Computed values

| compound | case | theory | remark | result |
|---|---|---|---|---|
| N-on-O substitution close to the Al₂O₃/Al₀.₂₅Ga₀.₇₅N(0001) heterointerface | N-face (0001̄) Al₀.₂₅Ga₀.₇₅N/a-Al₂O₃ interface 2, site 1.1 Å into the Al₂O₃, bonded to 3 Al | HSE06 | one site in one model; this method missed its lab check | a_iso (14N, atom with the most spin, q = 0) 26.6 MHz |
| extra N atom at an interstitial site near the amorphous Al₂O₃/amorphous InGaZn₄O₇ interface | 1.7 Å past interface 1 into the amorphous InGaZn₄O₇, for q = +3 bound to 1 Al + 2 O, for q = -1 bound to 1 O + 3 Zn | HSE06 | one site in one model; this method missed its lab check | a_iso (14N, atom with the most spin, q = 0) 36.8 MHz |
| N-on-O substitutional defect near the amorphous SiO₂/amorphous InGaZnO₄ heterointerface | mixed Ga/In coordination (1 Ga, 2 In), 1.3 Å inside a-InGaZnO₄ from interface 1 | HSE06 | one site in one model; this method missed its lab check | a_iso (14N, atom with the most spin, q = +3) 31.5 MHz |
| Ga vacancy near the HfO₂/GaN(0001) interface | 0.9-Å depth in GaN relative to interface 1, (0001) (Ga-polar) GaN face adjoining HfO₂, bonded to 3 N plus 1 O atoms | HSE06 | one site in one model; this method missed its lab check | a_iso (14N, atom with the most spin, q = -2) 38.6 MHz |
| •N≡Ga3 dangling bond with an added F, near the interface of Al₂O₃ on GaN(0001) | Al₂O₃/GaN interface 2, nitrogen-polar (0001̄) orientation of the GaN, 1.2 Å into the GaN | HSE06 | one site in one model; the passivant doesn't stay bonded at the defect; the defect moves or rebonds away from this site; its depth differs with its charge; this method missed its lab check | a_iso (14N, atom with the most spin, q = -1) 34.2 MHz |
| Al vacancy in the near-interface region of SiO₂ on polar-face Al₀.₂₅Ga₀.₇₅N | 5.8 Å into the Al₀.₂₅Ga₀.₇₅N from interface 1, the metal face, (0001), of Al₀.₂₅Ga₀.₇₅N against SiO₂, site bonded to 4 N | HSE06 | one site in one model; the defect moves or rebonds away from this site; this method missed its lab check | a_iso (14N, atom with the most spin, q = +2) 53.3 MHz |
| a Ga vacancy near the interface of SiO2 on GaN(1-100) | 3.4 Å into the GaN from interface 2, at a site bonded to 4 N | HSE06 | one site in one model; the defect moves or rebonds away from this site; this method missed its lab check | a_iso (14N, atom with the most spin, q = +2) 80.6 MHz |
| NH-decorated O vacancy near the interface of amorphous Al₂O₃ on a β-Ga₂O₃(2̄01) substrate | 1.1 Å deep in a-Al₂O₃, measured from interface 1 | HSE06 | one site in one model; the passivant doesn't stay bonded at the defect; its depth differs with its charge; this method missed its lab check | a_iso (14N, atom with the most spin, q = +5) 42.7 MHz |
| an O vacancy with 2 N in place of 2 O beside it near the interface of amorphous HfO2 on amorphous In3GaZn2O8 | 0.1 Å into the amorphous HfO2 from interface 1 | HSE06 | one site in one model; involves a charge at which two N have bonded as N2 or its anion; the defect moves or rebonds away from this site; this method missed its lab check | a_iso (14N, atom with the most spin, q = +5) 8.2 MHz |
| N-on-O substitutional defect near the amorphous Al₂O₃/amorphous InGaZnO₄ heterointerface | mixed Al/In coordination (2 Al, 2 In), 0.4 Å inside a-Al₂O₃ from interface 2 | HSE06 | one site in one model; this method missed its lab check | a_iso (14N, atom with the most spin, q = 0) 21.2 MHz |
| V_O + N near the interface of a-Al₂O₃ on bixbyite In₂O₃(001) | depth into In₂O₃ (bixbyite) from interface 1: 7.3 Å | HSE06 | one site in one model; the defect moves or rebonds away from this site; this method missed its lab check | a_iso (14N, atom with the most spin, q = +4) 44.3 MHz |
| N-on-O substitutional defect near the amorphous HfO₂/amorphous InGa₃Zn₂O₈ heterointerface | a-HfO₂ side, 5.5 Å from interface 1, site with 4 Hf nearest neighbors | HSE06 | one site in one model; this method missed its lab check | a_iso (14N, atom with the most spin, q = +2) 23.0 MHz |